Computed values

Task: estimate the DFT (r2SCAN) result for Ce_Ti in rock-salt TiC (space group Fm-3m) (sublattice concentration 1/16).
Answer: near-Fermi-level density of states (DOS, window half-width ≈ 0.4 eV) 0.169 states/eV per atom

Q: What does RS-DDH give for Zn substituting for Al in SrAlNbO5 (space group C2/c) (1 in 4)?
A: The calculated maximum bandgap in the neighbourhood of the Fermi energy is 3.688 eV, the calculated ε(lowest unoccupied) − ε(highest occupied) is 1.058 eV, the total spin moment m_s of the cell is 1 μ_B and the largest on-site spin moment is 0.334 μ_B.

Task: estimate the hybrid DFT (HSE06) result for Ba4NaAgLi2Te4F4 (space group I-42m).
Answer: crystal density 5.181 g/cc, mean nearest-neighbour (NN) spacing 2.779 Å, lattice parameter a 6.424 Å, cell length c 19.89 Å, mean interatomic distance between silver and its 8 nearest neighbouring atoms 3.037 Å and mean interatomic distance between sodium and its 8 nearest neighbouring atoms 3.075 Å

Q: What does DFT (LDA) give for a (101) slab of TaIr (space group I41/amd) (film thickness 10.6 Å)?
A: The near-Fermi-level density of states (DOS, window half-width ≈ 0.2 eV) is 0.828 states/eV per atom.

Q: What does DFT-PBEsol give for a slab cut parallel to the (11-20) plane of MgLa2HfO6 (about 11 Å thick, with selenium in place of the outermost oxygen)?
A: The mean nearest-neighbour (NN) spacing is 2.147 Å, the separation of the outermost nuclei along the surface normal is 12.19 Å and the substituent–host nearest-neighbor distance in the film is 2.570 Å.

Q: What does DFT (LDA) give for a (100) slab of beta-RbCrCl3 (space group C2/m) (film thickness 12.0 Å) (remark: not the ground state; doubtful: it includes the strain energy of another functional's geometry)?
A: The surface energy γ is 0.20 J m⁻².

Q: What does hybrid DFT (HSE06) give for neutral Sb_Pt in YbPtSb (space group F-43m) (periodic cell with 24 atoms)?
A: The near-Fermi-level density of states (DOS, window half-width ≈ 0.4 eV) is 0.928 states/eV per atom.

Task: estimate the HISS result for a (11-20) slab of CsScS2 (space group P63/mmc) (film thickness 3.8 Å).
Answer: calculated bandgap energy 4.28 eV